a-InGaZnO (In:Ga:Zn = 2:2:1) with one O atom replaced by N, at an O site originally bonded to Ga at 1.83 Å, Ga at 1.87 Å, In at 2.19 Å, Fermi level at the conduction band minimum, against ½N2 and ½O2
functional: HSE06 (relaxed in HSE06)
remark: a learned potential made the glass; not checked against measurements, and a related check on crystals missed; one site in one model
E$_f$ (q = +1): 5.98 eV
E$_f$ (q = 0): 5.06 eV
E$_f$ (q = -1): 4.27 eV

molecular O$_2$ interstitial defect in amorphous InZnO (In/Zn = 1/5)
functional: DD-PBE0
remark: a learned potential made the glass; not checked against measurements, and a related check on crystals missed; the sites that gave a value needn't be typical
site-to-site standard deviation of the 0/-2 thermodynamic transition level (sites beside voids): 0.31 eV
site-to-site standard deviation of the 0/-1 thermodynamic transition level (sites beside voids): 0.35 eV

2H-WSe$_2$, N interstitial
functional: r2SCAN+rVV10
remark: the spin is unsure; a lower state may be missing
unpaired electron count at charge +1: 0.0
unpaired electron count at charge 0: 1
unpaired electron count at charge -1: 0.0
μ_N in the PAW sphere at defect charge state q = 0: 0.03 μ_B

Ge–Se pair (neutral atoms, isolated), lowest electronic state found, spin-unrestricted
functional: scalar-relativistic r2SCAN
total spin squared ⟨S²⟩ at an interatomic distance of 0.25 Å: 0.00
total spin squared ⟨S²⟩ at an interatomic distance of 0.3 Å: 2.00
total spin squared ⟨S²⟩ at an interatomic distance of 0.35 Å: 2.01
total spin squared ⟨S²⟩ at an interatomic distance of 0.4 Å: 2.01
total spin squared ⟨S²⟩ at an interatomic distance of 0.45 Å: 2.00
total spin squared ⟨S²⟩ at an interatomic distance of 0.5 Å: 2.00

Ag (space group Fm-3m), Cr on Ag's site
functional: RPBE
solute local moment: 4.0 μ_B
defect-induced change in total magnetic moment: 4.3 μ_B

amorphous indium gallium zinc oxide with an atomic ratio of In:Ga:Zn = 2:1:3, O atom (bonded to 1 Ga and 2 Zn; to 1 In, 1 Ga and 1 Zn without the defect; 2.42 Å from the defect) at interstitial H (charge -1; as H on metal; nearest metals In at 1.7 Å, Ga at 2.6 Å, Zn at 2.7 Å, Ga at 2.8 Å and Zn at 3.1 Å)
functional: r2SCAN meta-GGA
remark: not checked against measurements; a learned potential made the glass; usually not the lowest form at this charge; includes a lasting rearrangement of the glass; without the cell's charged background, about 0.2 eV higher per unit of positive charge; with the core hole its sign may differ
O 1s BE shift (initial state only) vs. mean O BE of the defect-free film: -0.40 eV
initial-state ΔBE(O 1s) vs. the same atom without the defect: -0.17 eV

Cu at the Mo/TiN coincidence phase boundary, (110) plane of Mo against the Ti-terminated (111) plane of TiN, substituting on the most open Mo site, one solute atom per 0.98 nm², matched at 14:13 surface cells, rotated by 0.8°, TiN strained by 0.2% and -2.7%
functional: r2SCAN meta-GGA
remark: not checked against measurements; an idealized interface, with no sites tried inside the TiN
solute segregation energy, referenced to a substitutional site in bulk Mo (negative values favour segregation): -0.18 eV

interstitial fluorine in amorphous indium gallium zinc oxide (In:Ga:Zn = 3:2:1), at a site where it rests at charge -1 as a fluoride ion, with F bonded to In at 2.07 Å, Zn at 2.11 Å, Fermi level at the conduction band minimum, against ½F2
functional: HSE06 hybrid DFT
remark: a learned potential made the glass; not checked against measurements; one site in one model
E$_f$ (q = -1): -2.98 eV

parallel bilayer of ZrS2 on H-MoTe2 midway between AbA BcA and AbA CaB stacking, sites lettered from the bottom, anions in capitals, strained to a common lattice
functional: rev-vdW-DF2
remark: not checked against measurements; rough, as the gap is nearly or fully closed
electrostatic potential offset between vacuum plateaus (top minus bottom): -443.1 mV

zincblende Ge$_{0.5}$Si$_{0.5}$, Mg at the Ge position, with the pure elements as reservoirs
functional: rev-vdW-DF2 with HSE06 band edges
remark: not checked against measurements
E$_{form}$ (E$_F$ at midgap): 2.19 eV
favored charge state for the Fermi level at the gap center: -1 e

C–I pair (neutral atoms, isolated), lowest electronic state found, head-on collision, by centre-of-mass energy
functional: scalar-relativistic Hartree-Fock
remark: not checked against measurements
minimum interatomic separation R$_{min}$ in a collision at 1000 eV: 0.4383 Å
minimum interatomic separation R$_{min}$ in a collision at 3000 eV: 0.2765 Å

rhombohedral ZnInGaO$_4$ (space group R3m), Zr at the Ga position, ordered model, charge +1, no free-carrier scattering, 1e20 defects/cm³, averaged over directions
functional: PBEsol (partly with r2SCAN force constants) + T-matrix and Boltzmann transport
remark: the same calculation in r2SCAN missed its lab check on dopants that give free carriers; the defect's scattering is probably a little low; the real, disordered material conducts heat much less well
κ$_L$ (300 K, boundary MFP 20 nm): 5.16 W m-1 K-1
κ$_L$ (300 K, boundary MFP 100 nm): 9.17 W m-1 K-1
κ$_L$ (300 K, boundary MFP 1000 nm): 15.6 W m-1 K-1